crystal	space group	system	theory	remark	surface energy [J/m^2]	measured
orthorhombic zinc germanium nitride	-	(100) slab, slab thickness = 11.0 Å	optB88-vdW	doubtful: it includes the strain energy of another functional's geometry	1.80	-
TiPdSi2	Pmc21	(010) surface, 9.5 Å film	GGA-PBEsol	-	1.55	-
half-Heusler YAuPb	-	(110) slab, slab thickness = 14.3 Å	WC	doubtful: it includes the strain energy of another functional's geometry	1.19	-
LaMnFeGe2	I-4m2	(100) surface, 4.1 Å film	GGA-PBE	-	1.36	-
chalcopyrite magnesium silicon arsenide	-	(110) slab, slab thickness = 10.5 Å	CHGNet 0.3.0+D3(BJ) (machine-learned potential)	-	0.67	-
intermetallic Ag3Pt	Pm-3m	(111) slab, slab thickness = 9.3 Å	PET-OMat-S (machine-learned potential)	-	0.91	-
ordered AlP0.8As0.2	R3m	(11-20) slab, slab thickness = 3.9 Å	DFT-LDA	doubtful: it includes the strain energy of another functional's geometry	0.86	-
AgPdMn2As2 (silver palladium manganese arsenide)	P-4m2	(001) slab, slab thickness = 13.0 Å	GGA-PBEsol	not the ground state	0.75	-
As2STe2	Cm	(010) slab, slab thickness = 5.9 Å	GGA-PBEsol	-	0.33	-
Pt2Mo-type VNi2	Immm	(001) surface, 7.5 Å film	DFT-LDA	doubtful: it includes the strain energy of another functional's geometry	3.30	-
gold	Im-3m	(110) slab, slab thickness = 4.7 Å	MACE-MPA-0 (machine-learned potential)	-	0.76	Au (Fm-3m): mean surface energy 1.35 J/m² (solid-vapor interface)
A-type Lu2O3	P-3m1	(0001) surface, 17.3 Å film	PBE+D3	doubtful: it includes the strain energy of another functional's geometry	1.16	-
Mg3Cu5	Amm2	(010) surface, 6.0 Å film	GGA-PBEsol	-	1.44	-
ordered In0.5Ga0.5N	R-3m	(10-10) slab, slab thickness = 3.7 Å	GGA-PBE	-	1.39	-
B20 RuGe	-	(001) slab, slab thickness = 7.3 Å	rev-vdW-DF2	-	1.88	-
InGaTe2	R-3m	(11-20) surface, 4.2 Å film	GGA-PBE	-	0.12	-
VMoN2	P-3m1	(10-10) surface, 9.7 Å film	PW91	doubtful: it includes the strain energy of another functional's geometry	2.01	-
tantalum pentoxide	Pmmn	(010) slab, slab thickness = 6.6 Å	r2SCAN meta-GGA	-	0.85	-
silica	Pna21	(010) slab, slab thickness = 14.1 Å	GGA-PBEsol	-	2.03	SiO2 (amorphous, fused silica): mean surface energy 0.3 J/m² (approximate, solid-vapour)
Al2PSb	R3m	(11-20) surface, 16.6 Å film	PET-MAD-S 1.6 (machine-learned potential)	-	0.60	-
WMnCo2P2 (tungsten manganese cobalt phosphide)	Pmn21	(100) slab, slab thickness = 5.3 Å	SevenNet-l3i5 (machine-learned potential)	-	1.96	-
SbPbAsO6	P312	(11-20) surface, 10.4 Å film	MACE-MPA-0 (machine-learned potential)	-	0.70	-
GaAlPSb	P3m1	(11-20) surface, 8.2 Å film	GGA-PBEsol	-	0.46	-
LuIn3	Pm-3m	(111) surface, 7.7 Å film	MACE-MPA-0 (machine-learned potential)	-	0.62	-